Simulation summary

Q: What does r²SCAN+rVV10 give for MeOH adsorbed on Si(100)-(2×1), with one H on each dimer atom (coverage 0.85 per nm², intact) (remark: not checked against measurements)?
A: The adsorption energy (negative if bound) is -0.29 eV.

Q: What does RPBE//rev-vdW-DF2 give for NH3* → NH2* + H* on ethylbenzene-precovered Mo(110) (1.1 molecules/nm²) (1.75 nm² cell, PhEt: ethylbenzene)?
A: The activation barrier from the adsorbed reactant is 0.92 eV and the reverse activation barrier from the separately adsorbed products is 1.60 eV.

Q: What does DLPNO-CCSD(T)/CBS//B3LYP-D4 plus ωB97M-V/SMD solvation give for the aqueous-phase reaction between H2O2 and Al(OH)2(SbH2)(H2O) forming H2O and Al(OH)2(OSbH2)(H2O) (undissociated molecules at 1 mol/L in pure water, no explicit solvent) (remark: checked against only a few measurements)?
A: The Gibbs energy of reaction at 25 °C is -439.8 kJ/mol.

Q: What does r2SCAN meta-GGA give for one added water molecule (whole or as two hydroxyls) in amorphous In-Zn oxide (In:Zn = 1:2) (at a site beside a void where it rests at charge 0 as two hydroxyls, with O bonded to Zn at 2.02 Å, In at 2.15 Å, In at 2.26 Å, and O bonded to Zn at 2.01 Å, Zn at 2.04 Å, In at 2.16 Å, Fermi level at the conduction band minimum, against water vapour) (remark: a learned potential made the glass; not checked against measurements, and a related check on crystals missed; without dispersion; one site in one model)?
A: The formation energy (charge 0) is -1.11 eV.

Task: estimate the r²SCAN-D4//ωB97X-D3(BJ) result for the gas-phase electron-impact dissociative ionization e + InCl3(NH3) → InCl2(NH3)⁺ + Cl + 2e (remark: not checked against measurements).
Answer: thermochemical threshold energy at 0 K 11.02 eV

Task: estimate the optB86b-vdW on r²SCAN geometries result for dissolved Ru in Nb4N3 [I4/mmm] (rich limits set by the pure elements or spontaneous vacancies, ignoring other compounds) (remark: the same calculation in r2SCAN missed its lab check).
Answer: equilibrium activation energy of diffusion by Nb vacancies, from its most stable site (Nb-rich) 5.06 eV and equilibrium activation energy of diffusion by Nb vacancies, from its most stable site (N-rich) 3.05 eV

Q: What does RPBE give for Sn5 cluster on Ru(0001) (unreacted with the surface) (remark: the same calculation in r2SCAN+rVV10 missed its lab check)?
A: The energy of the heaped or upright form less the flat-lying form is 1.16 eV.

Q: What does r²SCAN-D4//ωB97X-D3(BJ) give for the gas-phase ion-pair formation e⁻ + Ge(NMe2)4 → Ge(NMe2)3⁺ + NMe2⁻ + e⁻ (remark: not checked against measurements)?
A: The thermochemical threshold energy at 0 K is 8.03 eV.

Q: What does transition-state theory on rev-vdW-DF2//r²SCAN+rVV10 give for the reaction O-[C8H11O2Si]* + Ru(EtCp)2 → O-Ru(EtCp)* + [C8H11O2Si]EtCp (Ru(EtCp)2 = bis(ethylcyclopentadienyl)ruthenium) at a full inhibitor layer of trimethoxy(phenyl)silane (bound by SiPh(OMe)3 + H* → SiC8H11O2* + CH4O; 2.1 per nm²), less one molecule per cell, on amorphous SiO2 surface with an OH density of 4.1 nm⁻² (1.45 nm² cell, gas at 10 Pa) (remark: not checked against measurements; a higher saddle may lie on the way; from a constrained structure, not a true saddle; one patch of a glass that a learned potential made; the reference layer relaxed to a lower form; the slab has a lower form; with estimated vibrations)?
A: The log10 of the rate constant of the reaction from the adsorbed state in s⁻¹ (250 °C) is -30.6.

Task: estimate the transition-state theory on HSE06-D3(BJ)//r²SCAN+rVV10 result for tetrakis(dimethylamido)hafnium adsorbed on a full inhibitor layer of butanethiol (bound by BuSH + OH* → C4H9S* + H2O; 3.1 per nm²) on amorphous Ta2O5 surface with an OH density of 4.7 nm⁻² (1.27 nm² cell) (remark: not checked against measurements; one patch of a glass that a learned potential made; the slab has a lower form; with estimated vibrations).
Answer: Arrhenius activation energy of molecular desorption (250 °C) 1.24 eV, log10 of the rate constant of molecular desorption in s⁻¹ (150 °C) 9.0 and log10 of the rate constant of molecular desorption in s⁻¹ (250 °C) 11.8

Task: estimate the r²SCAN on HSE06 geometries result for a defect pair of Li at the Zn position and Si at the Ga position in ZnGaInO4 [P2/m] (Ga and Zn ordered in rows, charge +1, spin 1/2, about C1 symmetry).
Answer: net spin on all the Ga atoms -0.02 electrons, net spin on all the In atoms 0.00 electrons, net spin on all the Li atoms -0.01 electrons, net spin on all the O atoms 1.01 electrons, net spin on all the Si atoms 0.00 electrons and net spin on all the Zn atoms 0.01 electrons

Task: estimate the PBEsol ΔSCF on r²SCAN+rVV10 geometries result for a surface Ru atom (bonded to 6 Al and 4 Ru, and to 2 C of the adsorbate; 0.2 Å above the adsorbate-free surface's top heavy atom; one of 2 alike) beside intact adsorbed (benzene)(1,3-cyclohexadiene)ruthenium on pristine RuAl(110) (coverage 1.00 per nm²) (remark: its lab check passed, but had no case like this; partly dissociated, with a bond stretched by over 18%; its calibration, in a metal, may not carry over; at best metastable, as a reacted form is lower).
Answer: core-level Ru 3d5/2 binding energy (from the Fermi level, calibrated to one measured line) 279.15 eV

Task: estimate the scalar-relativistic LDA result for an isolated pair of neutral Ru and Os atoms (lowest electronic state found, spin-unrestricted) (remark: unlike r2SCAN's).
Answer: net number of unpaired spins (0.45 Å apart) 2, net number of unpaired spins (1.6 Å apart) 0.00, net number of unpaired spins (1.8 Å apart) 0.00 and net number of unpaired spins (2 Å apart) 0.00

Task: estimate the LAK result for Ga5Pd [I4/mcm] (r2SCAN structure).
Answer: mean Fermi velocity 10.2 ×10⁵ m/s

Q: What does r²SCAN+rVV10 give for halite-structured Al0.67Sc0.33N with a cation-site Ca occupancy of 18.8% and compensating nitrogen vacancies making up 6.25% of the N sublattice (stress-free, one quasi-random Al23Sc16Ca9N45 cell) (remark: this method missed its lab check)?
A: The energy relative to the wurtzite phase is 9.3 meV per formula unit.

Task: estimate the r²SCAN on r²SCAN+rVV10 geometries result for Al impurity replacing Hf at the 180° DW on (010) in the polar o-phase (Pca2_1) of Hf0.5Zr0.5O2 (with the tetragonal pattern reversed and the polar layers in register, which is locally Pbca, cations ordered in planes that alternate along c, charge -1, defect at (0, 0, 0) of the non-polar parent's cell, one defect per 53 Å² of wall, wall moving with oxygen crossing the cation plane) (remark: not checked against measurements).
Answer: barrier for the same area of wall without the defect 0.774 eV

Task: estimate the r2SCAN meta-GGA result for the 30° partial dislocation of Shockley type in CdTe [F-43m] (Burgers vector 1/6⟨112⟩, line along ⟨110⟩, glide plane (111), lowest core structure found, dipole array with cores 22 Å apart) (remark: not checked against measurements).
Answer: smallest bond angle (at the Te core) 84 degrees, largest bond angle (at the Te core) 134 degrees, lowest change in an atom's Voronoi volume from the bulk (at the Te core) -3.4 % and highest change in an atom's Voronoi volume from the bulk (at the Te core) 6.8 %

Task: estimate the r²SCAN+rVV10 result for a free-standing (110) film of 3 cation layers cut from zinc blende (F-43m) GaN (indexed on a 4.5 × 4.5 × 4.5 Å cell, bare) (remark: the same calculation in HSE06 missed its lab check; the k-mesh can miss a band edge).
Answer: ionisation energy (from the bulk band edge, mean of both faces) 5.99 eV

Task: estimate the r2SCAN meta-GGA result for a single N2 molecule in an interstitial position in amorphous 3:1 In-Ga oxide (at a site beside a void where it rests at charge 0 as an N2 molecule, with N bonded to In at 2.60 Å, and N bonded to In at 2.49 Å, Fermi level at the conduction band minimum, against N2 gas) (remark: a learned potential made the glass; not checked against measurements; without dispersion; one site in one model).
Answer: formation energy (charge 0) 1.72 eV

Task: estimate the DFT-LDA result for monoclinic (P21/c) ZrO2 with La on 6.25% of the cation sites and compensating vacancies on 1.56% of the O sites (clamped to the polar phase's (001) plane at -3% biaxial strain, in its own lowest orientation, one quasi-random Zr30La2O63 cell) (remark: not checked against measurements).
Answer: mean static permittivity (at fixed strain) 19.2, static permittivity normal to the film (at fixed strain, with its long axis along the film's normal and its twofold axis in the film's plane) 16.9, mean optical permittivity 5.35, lowest principal static permittivity (at fixed strain) 16.8, middle principal static permittivity (at fixed strain) 19.8 and highest principal static permittivity (at fixed strain) 21.0

Task: estimate the ωB97X-D3(BJ) result for gaseous Al(OH2)⁻ (singlet, rearranged, anion of: aquaaluminium).
Answer: harmonic wavenumber (mode 1 of 6 in ascending order) 503 cm-1, harmonic wavenumber (mode 2 of 6 in ascending order) 610 cm-1, harmonic wavenumber (mode 3 of 6 in ascending order) 657 cm-1, harmonic wavenumber (mode 4 of 6 in ascending order) 792 cm-1, harmonic wavenumber (mode 5 of 6 in ascending order) 1449 cm-1 and harmonic wavenumber (mode 6 of 6 in ascending order) 3909 cm-1

Task: estimate the DFT-LDA result for a 4-layer stack of GaS in AbbA BccB AbbA BccB stacking (sites lettered from the bottom, anions in capitals) (remark: not checked against measurements).
Answer: spacing between the facing atomic planes of layers 1 and 2 (from the bottom) 3.016 Å, spacing between the facing atomic planes of layers 2 and 3 (from the bottom) 3.013 Å and spacing between the facing atomic planes of layers 3 and 4 (from the bottom) 3.017 Å

Task: estimate the r²SCAN+rVV10//rev-vdW-DF2 result for CH2NH(ads) → CHNH(ads) + H(ads) on IrAl(110) with mixed Al/Ir termination (remark: the same calculation in rev-vdW-DF2 missed its lab check).
Answer: activation barrier from the adsorbed reactant 0.44 eV and energy of the transition state relative to the gas-phase reactant -1.43 eV

Task: estimate the r²SCAN+rVV10 result for polar orthorhombic (Pca21) HfO2 with La on 18.8% of the cation sites and compensating vacancies on 4.69% of the O sites (stress-free, one quasi-random Hf26La6O61 cell, single domain, axis 1 the long one and 3 along the polarization as counted from fluorite) (remark: not checked against measurements; the polar phase is strongly distorted).
Answer: piezoelectric constant e33 -0.89 C/m², piezoelectric constant e31 -0.96 C/m², piezoelectric constant e32 -0.68 C/m², piezoelectric constant e15 0.11 C/m² and piezoelectric constant e24 0.41 C/m²

Q: What does r²SCAN-D4//ωB97X-D3(BJ) give for the gas-phase dissociative electron attachment e⁻ + Ru(cod)(CO) → Ru(cod)⁻ + CO (cod: 1,5-cyclooctadiene) (remark: not checked against measurements)?
A: The thermochemical threshold energy at 0 K is 1.87 eV.

Task: estimate the B2GP-PLYP-D3(BJ)//ωB97X-D3(BJ) result for the gas-phase reaction e + MnI(CO)4 → Mn(CO)4 + I⁺ + 2e (remark: not checked against measurements; includes a large, rough spin-orbit shift; a ground state's spin is unsure; spin-contaminated).
Answer: thermochemical threshold energy at 0 K 13.29 eV

Q: What does ωB97X-D3(BJ) give for gaseous Mg(allyl)2⁺ (doublet, cation of: bis(allyl)magnesium)?
A: The shortest Mg-C distance (center to ligand) is 2.163 Å, the longest Mg-C distance (center to ligand) is 2.597 Å and the allyl-Mg-allyl angle is 169 degrees.

Task: estimate the B3LYP-D4/C-PCM result for HF-promoted Si–N hydrolysis of the silicon nitride model cluster Si(NHSiH3)3-NH2 in water (3 further explicit waters, etchant at 1 mol/L, associative path) (remark: this method missed its lab check; ωB97M-V's Si-N barriers are far below those from measured etch rates).
Answer: Gibbs energy rise at 25 °C (between the two points that set ωB97M-V's barrier) 63.6 kJ/mol

Q: What does rev-vdW-DF2 give for SiH2Cl(a) → SiH2(a) + Cl(a) on the Ni(111) facet (remark: not checked against measurements)?
A: The reaction energy (each species adsorbed separately) is -0.29 eV.

Q: What does HSE06 hybrid DFT give for substitutional OH at the Se site in a freestanding InSe monolayer (remark: not checked against measurements)?
A: The formation energy when neutral (from O2 gas, H2 gas and solid Se) is -0.33 eV.

Q: What does ωB97M-V//r²SCAN+rVV10 give for the ligand transfer O* + MoF6 → O-MoF5* + F*, which hands F to a top Mo atom (originally bonded to 6 O) on clean (010)-oriented α-MoO3 slab (1.29 nm² cell) (remark: not checked against measurements; a higher saddle may lie on the way; a lower path may exist; the slab may be too thin)?
A: The activation barrier (from the adsorbed state) is 1.21 eV, the transition-state energy (relative to the separated reactants) is 0.84 eV, the reverse barrier is 0.35 eV and the overall barrier (largest rise from any state to a later one) is 1.21 eV.

Q: What does r2SCAN meta-GGA give for a single O2 molecule in an interstitial position in amorphous 2:1 In-Ga oxide (at a site beside a void where it rests at charge 0 as a triplet O2 molecule, with O bonded to In at 2.60 Å, and O bonded to In at 2.54 Å) (remark: a learned potential made the glass; not checked against measurements, and a related check on crystals missed; one site in one model; includes a lasting rearrangement of the glass)?
A: The transition level below conduction band (0/-2) is 0.76 eV, the transition level below conduction band (0/-1) is 0.49 eV and the transition level below conduction band (-1/-2) is 1.03 eV.